DFT results

Q: What does RPBE give for MoTi₄N₄(001) (I4/m)?
A: The adsorption energy of N by RPBE is -1.95 eV.

Q: What does RPBE give for the (01-18) surface of Zr3TiN4 (R-3m)?
A: The adsorption energy of N by RPBE is 0.52 eV.

Q: What does RPBE give for the (20-1) surface of Sr2Cd3Ga (Cm) (remark: relaxed again to a volume 9% larger than its try's)?
A: The adsorption energy of N by RPBE is 0.32 eV.

Q: What does RPBE give for GaHfNi₂(110) (Fm3̄m)?
A: The adsorption energy of N by RPBE is -1.57 eV.

Task: estimate the RPBE result for Al₉Cu₁₁ (P2/m).
Answer: adsorption energy of N by RPBE -0.62 eV

Q: What does RPBE give for Al₃Fe₄(013̄) (P1)?
A: The adsorption energy of N by RPBE is -0.90 eV.

Task: estimate the RPBE result for the (110) surface of Co2CrAl (Fm-3m).
Answer: adsorption energy of N by RPBE -1.28 eV

Task: estimate the RPBE result for Tm₃S₄(201) (Cmmm).
Answer: adsorption energy of N by RPBE 0.62 eV

Task: estimate the RPBE result for GaMgLa(112̄1) (P6̄2m).
Answer: adsorption energy of N by RPBE -1.34 eV

Q: What does RPBE give for Nb₅ZrC₅(010) (C2/m)?
A: The adsorption energy of N by RPBE is -1.94 eV.

Q: What does RPBE give for Fe₃Mo₂Si(112̄0) (P6₃/mmc)?
A: The adsorption energy of N by RPBE is -1.66 eV.

Q: What does RPBE give for the (001) surface of Sr4Zn3Al (Pmm2) (remark: relaxed again to a c axis 8% longer than its try's)?
A: The adsorption energy of N by RPBE is -0.58 eV.

Q: What does RPBE give for CuAu-I In₀.₅Al₀.₅As(112)?
A: The adsorption energy of N by RPBE is 1.50 eV.

Task: estimate the RPBE result for NbZrB₂(001) (Amm2).
Answer: adsorption energy of N by RPBE -2.51 eV

Q: What does RPBE give for ordered Zr₀.₅Ti₀.₅N(110) (P4/mmm)?
A: The adsorption energy of N by RPBE is 0.88 eV.

Q: What does RPBE give for Zn₂AuBaGe(103) (I4mm)?
A: The adsorption energy of N by RPBE is 0.81 eV.